First-principles data

Tb4O3Cl6 (P-31m, #162) was studied in r²SCAN+rVV10, where its formation energy from the elements equals -3.3 eV per atom.